DFT results

| Compound | System | Functional | Remark | Bader charge on the reacting Si atom in the transition state [e] | Bader charge on the reacting N atom in the transition state [e] | Bader charge on the reacting O atom in the transition state [e] | Bader charge on the reacting H atom in the transition state [e] |
|---|---|---|---|---|---|---|---|
| amorphous SiO2 with a surface OH density of 4.1 nm⁻² | reaction (O)2SiH(NMe2)* + H2O → (O)2SiH(OH)* + HNMe2 (co-reactant's ligand exchange; following O-H* + SiH(NMe2)3 → O-SiH(NMe2)2* + HNMe2 and then O-H* + O-SiH(NMe2)2* → (O)2SiH(NMe2)* + HNMe2; the grafted Si is bonded to two O of the surface), A_cell = 1.45 nm² | r2SCAN+rVV10 | one patch of a glass that a learned potential made; charges from the smooth valence density | 3.04 | -1.47 | -1.32 | 0.56 |